At the WC level, GeSiC (space group Imm2, #44) shows a N(E) within ~0.2 eV of E_F of 0.109 states/eV per atom.
At the HISS level, NiAs-type scandium monotelluride ([1-100] axis strained uniaxially by -2%) shows a calculated energy gap of 0.00 eV.
According to DFT-r2SCAN, Ca₄P₂ClBr (space group P2/m, #10) has a cell volume per atom of 26.3 Å3/atom.
At the rVV10 level, SOBr₂ (space group P2₁/m, #11) shows an E_form of -0.66 eV per atom.
According to DFT-HSE06, Al₂Li₂SeTe₃ (space group P3m1, #156) (same cell size and shape as In₂Al₂SeTe₃) has a calculated minimum direct energy gap of 0.205 eV.
According to DFT-r2SCAN, InMn₂CuS₄ (space group I-42m, #121) has a cell volume per atom of 21.2 Å3/atom.
At the DFT-r2SCAN level, CaAl2O4 (space group P21/m) shows an E_form of -3.33 eV per atom. Measurements on CaAl2O4 (monoclinic, P21/c) find a formation enthalpy of -2323 kJ/mol.
At the MS-PBEl level, AuPdBa₂P₂ (space group P-6m2, #187) (remark: doubtful: the average over energy may be far from the value at the Fermi level itself, and can even change the other way) shows a N(E) within ~0.2 eV of E_F of 0.190 states/eV per atom.
At the PET-OMAD-S+D3(BJ) (machine-learned potential) level, PbCs₂ClBr₅ (space group I4mm, #107) shows an incompressibility of 17 GPa.
According to DFT-r2SCAN, Zn₃HgSeTe₃ (space group R3m, #160) (remark: without LO-TO splitting) has a highest-frequency Γ mode without LO–TO splitting of 216 1/cm.
According to DD-RSH-CAM, TiHf₂S₆ (space group P-3m1, #164) (biaxially strained by +1% in the (0001) plane) has a calculated minimum direct energy gap of 1.754 eV.
At the DSH level, Al₃ScZn₂O₈ (space group R-3m, #166) (same cell size and shape as Zn₂ScGa₃O₈) shows a calculated minimum direct energy gap of 6.491 eV.
At the DFT-r2SCAN level, Mg4S2SeTe (space group C2/m) (remark: doubtful) shows an electron effective mass of 0.31 m_0.
According to optB88-vdW, Cu₂Ta (space group I4/mmm, #139) has a N(E) within ~0.2 eV of E_F of 0.787 states/eV per atom and a mean Fermi speed of 5.489 10⁵ m/s.
At the PET-OMat-S (machine-learned potential) level, Rb2Mg2AsSb (space group P4mm) shows a lowest ω_opt(Γ) (< 0 if imaginary) of 61.46 1/cm.
According to DFT-PBEsol, PtPd2Al (space group I4/mcm) has a cell volume per atom of 14.3 Å3/atom.
At the DFT-PBEsol level, Mn₄Mg₄Si₃Ge (space group I4mm, #107) (remark: not the ground state) shows a N(E) within ~0.4 eV of E_F of 0.547 states/eV per atom, a DOS spin polarization near E_F of -9.41 % and a maximum local spin moment of 1.802 μ_B.
According to DFT-PBEsol, Cd₃CoO₄ (space group Pmmm, #47) has a cell volume per atom of 12.0 Å3/atom.
According to DFT (LDA), AlB2-type Zn₂Sc (biaxially strained by -3% in the (0001) plane, cell otherwise fixed) has a N(E) within ~0.2 eV of E_F of 0.680 states/eV per atom, a mean Fermi speed of 4.620 10⁵ m/s, an E_strained − E_unstrained of 29.33 meV atom⁻¹ and a mean in-plane normal stress in the tension-positive convention of -10.43 GPa.
According to DFT-PBEsol, RuFeCaGe₂ (space group I-4m2, #119) has an incompressibility of 112 GPa.
According to MVS, ScInAl2N4 (space group P2/m) (remark: doubtful) has a hole eff. mass (directional harmonic avg.) of 0.584 m_0.
At the SevenNet-0 (machine-learned potential) level, Al₂CaAs₂ (space group R-3m, #166) shows a G_VRH of 25.30 GPa, an aggregate Young's modulus Y (VRH) of 65.31 GPa, an elastic tensor component C11 of 103.4 GPa, an elastic tensor component C12 of 39.48 GPa, an elastic tensor component C13 of 30.51 GPa and an elastic tensor component C33 of 70.99 GPa.
At the DFT-HSE06 level, GaAuSrBa (space group R3m, #160) (same cell size and shape as BaSrIrGa) shows a N(E) within ~0.2 eV of E_F of 0.764 states/eV per atom and a mean Fermi speed of 3.332 10⁵ m/s.
According to DFT-PBEsol, Hg₅SeTe₄ (space group I-4m2, #119) has a G_VRH of 13.96 GPa, an aggregate Young's modulus Y (VRH) of 37.83 GPa, an elastic tensor component C11 of 67.91 GPa, an elastic tensor component C12 of 25.69 GPa, an elastic tensor component C13 of 38.26 GPa and an elastic tensor component C33 of 52.78 GPa.
According to r²SCAN+D3(BJ)-ATM, K₃HF₂ (space group Immm, #71) has an ε_s of 5.8.
According to DFT-HSE06, Zn₃Hg₂Cd₃S₈ (space group P3m1, #156) (biaxially strained by -2% in the (0001) plane) has a cell volume per atom of 22.9 Å3/atom.
At the DFT-r2SCAN level, ZrLa₂CaO₆ (space group R-3, #148) shows an incompressibility of 103 GPa.
According to DFT-r2SCAN, CsNS₃ (space group R3m, #160) (same cell size and shape as FrNS₃) (remark: without LO-TO splitting) has a highest-frequency Γ mode without LO–TO splitting of 810 1/cm.
At the PET-MAD-S 1.6+D3(BJ) (machine-learned potential) level, SnCuY₃S₇ (space group P6₃, #173) (biaxially strained by +3% in the (0001) plane) shows a cell volume per atom of 21.2 Å3/atom.
At the DFT-HSE06 level, Mg₄P₂O (space group I4/mmm, #139) (remark: without LO-TO splitting) shows a highest-frequency Γ mode without LO–TO splitting of 576 1/cm.
At the PET-OMAD-S (machine-learned potential) level, Ti₂Ru (space group I4/mmm, #139) shows an E_form of -0.51 eV per atom.
According to DFT-r2SCAN, Tl₃Y₂LaS₃TeSe₂ (space group Cm, #8) has a mean nearest-neighbour (NN) distance of lanthanum for a coordination number of 6 of 2.981 angstrom and a mean nearest-neighbour (NN) distance of yttrium for a coordination number of 6 of 2.868 angstrom.